Computed values

huntite-type terbium aluminum borate, at 300 K by r2SCAN meta-GGA → lattice thermal conductivity κL in the a direction 10 W m-1 K-1, lattice thermal conductivity along the b axis 10 W m-1 K-1, κph ∥ c 10 W m-1 K-1